monoclinic Sr₆ZnIn in C2/m, monoclinic, K_{Sr} (12-fold site), substitution level 1/24 by BEEF-vdW -> density of states within about 0.4 eV of the Fermi level 0.937 states/eV per atom
tetragonal ZrNi₂Si₂ in I4/mmm, tetragonal, Ir_{Ni}, substitution level 1/10 by DFT-LDA -> density of states within about 0.4 eV of the Fermi level 0.576 states/eV per atom
rhombohedral Au₄AgZn₂Al in R-3m, rhombohedral, neutral V_{Au} (8-fold site), 32 atoms/cell by HSE06 hybrid DFT -> density of states within about 0.4 eV of the Fermi level 0.240 states/eV per atom
rhombohedral ordered W₁.₅Mo₁.₅Al in R32, rhombohedral, Ge_{Al}, substitution level 1/8 by mTASK -> density of states within about 0.4 eV of the Fermi level 0.385 states/eV per atom
orthorhombic Pt₃Pd₁₃ in Amm2, orthorhombic, neutral Heᵢ, 32 atoms/cell by MS-B86bl -> density of states within about 0.4 eV of the Fermi level 1.548 states/eV per atom
orthorhombic ordered MnP₀.₅As₀.₅ in Pmn2₁, orthorhombic, neutral V_{As}, 32 atoms/cell by DFT-LDA -> density of states within about 0.4 eV of the Fermi level 0.617 states/eV per atom, spin polarisation near the Fermi level -32.66 %, net spin moment of the cell 27.83 μB, largest spin moment on one atom 2.765 μB
tetragonal Cs₂PbCrCl₆ in I4/m, tetragonal by optB88-vdW -> density of states within about 0.4 eV of the Fermi level 0.210 states/eV per atom, spin polarisation near the Fermi level 100 %, largest spin moment on one atom 3.579 μB
rhombohedral RuIrNi₂Al₄ in R-3m, rhombohedral, neutral Al_{Ir}, 32 atoms/cell by OFR2 -> density of states within about 0.4 eV of the Fermi level 0.459 states/eV per atom
tetragonal SrRhAl₄Si₂ in P4/mmm, tetragonal, Hg_{Al}, substitution level 1/16 by optB88-vdW -> density of states within about 0.4 eV of the Fermi level 0.241 states/eV per atom
trigonal PdSeS in P3m1, trigonal by DFT-LDA -> density of states within about 0.4 eV of the Fermi level 0.374 states/eV per atom
tetragonal Sr₄Cr₃O₁₀ in I4/mmm, tetragonal, N_{O} (site 2 of 4), with 5% nitrogen by r2SCAN meta-GGA (remark: not the ground state) -> density of states within about 0.4 eV of the Fermi level 0.343 states/eV per atom, largest spin moment on one atom 1.935 μB
hexagonal ZrNb₃N₄ in P-6m2, hexagonal, neutral V_{Nb} (site 1 of 2), 32 atoms/cell by TASK -> density of states within about 0.4 eV of the Fermi level 0.273 states/eV per atom
rhombohedral ordered Sn₀.₅Ge₀.₅In₂Se₄ in R3m, rhombohedral by r²SCAN-L -> density of states within about 0.4 eV of the Fermi level 0.238 states/eV per atom
ScVFe4 in F-43m, Ta substituting for Sc, 1 in 4 by DFT (PBEsol) (remark: doubtful) -> density of states within about 0.4 eV of the Fermi level 1.260 states/eV per atom, spin polarisation near the Fermi level -15.21 %, net spin moment of the cell 15.21 μB, largest spin moment on one atom 1.494 μB
SrCa2Al in P4/mmm, neutral Sr-on-Ca antisite, 32-atom cell by BEEF-vdW -> density of states within about 0.4 eV of the Fermi level 0.941 states/eV per atom
Ba3Ti4O9 in R-3m, Cs substituting for Ba (12-fold site), 1 in 6 by GAM -> density of states within about 0.4 eV of the Fermi level 0.326 states/eV per atom, spin polarisation near the Fermi level 70.35 %, net spin moment of the cell 6.955 μB, largest spin moment on one atom 0.801 μB
AgSnBi in F-43m, Ca substituting for Ag, 1 in 8 by LAK -> density of states within about 0.4 eV of the Fermi level 0.329 states/eV per atom
trigonal ZrCuAl in P31m, trigonal by TM -> density of states within about 0.4 eV of the Fermi level 0.512 states/eV per atom
tetragonal NpSi₃ in P4/mmm, tetragonal, Hf_{Np}, substitution level 1/8 by HSE06 hybrid DFT -> density of states within about 0.4 eV of the Fermi level 0.410 states/eV per atom, spin polarisation near the Fermi level 4.89 %, largest spin moment on one atom 3.131 μB
Zr2N2Te in P-3m1, neutral Te vacancy, 30-atom cell by SCAN -> density of states within about 0.4 eV of the Fermi level 0.189 states/eV per atom
rhombohedral Ba₂Pt₆BSb in R-3m, rhombohedral, neutral V_{Ba}, 30 atoms/cell by rev-vdW-DF2 -> density of states within about 0.4 eV of the Fermi level 0.455 states/eV per atom
rhombohedral Hf₂Ti₂VN₅ in R-3m, rhombohedral, neutral v_{N} (next to 3 Ti and 3 V), 40 atoms/cell by r2SCAN meta-GGA -> density of states within about 0.4 eV of the Fermi level 0.440 states/eV per atom
rhombohedral MoB₃ in R-3m, rhombohedral by HSE06 hybrid DFT -> density of states within about 0.4 eV of the Fermi level 0.085 states/eV per atom
triclinic GaAl₆P₃As₄ in P-1, triclinic, neutral V_{Al} (next to 3 As and 3 P), 28 atoms/cell by DFT (PBEsol) -> density of states within about 0.4 eV of the Fermi level 0.416 states/eV per atom
hexagonal Mn₃Ge in P6₃/mmc, hexagonal, Ga_{Ge}, with 25% gallium by DFT (PBEsol) (remark: doubtful) -> density of states within about 0.4 eV of the Fermi level 1.278 states/eV per atom, spin polarisation near the Fermi level 42.32 %, net spin moment of the cell 16.29 μB, largest spin moment on one atom 1.422 μB
monoclinic InGa₃As₃Bi in Cm, monoclinic by DFT (PBEsol) -> density of states within about 0.4 eV of the Fermi level 0.194 states/eV per atom
tetragonal Mg₄Pd₃In in P4/mmm, tetragonal by HSE06 hybrid DFT -> density of states within about 0.4 eV of the Fermi level 0.296 states/eV per atom
tetragonal Pt₉ZnIn₂ in P4/mmm, tetragonal, Ga_{In}, substitution level 1/4 by r2SCAN meta-GGA -> density of states within about 0.4 eV of the Fermi level 0.680 states/eV per atom
rhombohedral Ta₃V₃Nb in R-3, rhombohedral by v2-sregTM -> density of states within about 0.4 eV of the Fermi level 1.546 states/eV per atom
Fe2Pd8Al in C2/m by PBEsol+SOC -> density of states within about 0.4 eV of the Fermi level 0.757 states/eV per atom, largest spin moment on one atom 3.171 μB, largest orbital moment on one atom, in size 0.060 μB
orthorhombic Hf₂Zr₂CN in Cmmm, orthorhombic, Se_{N}, substitution level 1/4 by HISS -> density of states within about 0.4 eV of the Fermi level 0.355 states/eV per atom
monoclinic Zn₁₂In in C2/m, monoclinic, neutral In_{Zn} (site 3 of 3), 26 atoms/cell by r2SCAN meta-GGA -> density of states within about 0.4 eV of the Fermi level 0.291 states/eV per atom